Computed values

Calculations on the reaction Ir(C2H4)2(Cp)* + O* → Ir(cyclo[CCHCHCHCH])(C2H4)2* + OH* on Ir(211) with r2SCAN+rVV10//rev-vdW-DF2 (remark: the same calculation in rev-vdW-DF2 missed its lab check; an adsorbate's ring lies on the surface, and has nearly left its metal; the barrier may be too low, as DFT didn't follow the whole path; the barrier may be far too high, as the path may not begin at the reactant's lowest pose) yield an activation energy relative to the separately adsorbed reactants of 2.16 eV. Calculations on the surface reaction CH3CH* + O* ⟶ CH2CH* + OH* on the Rh(100) slab with RPBE//rev-vdW-DF2 (remark: a lower path, on which other bonds change too, may exist) yield an activation energy relative to the separately adsorbed reactants of 1.11 eV.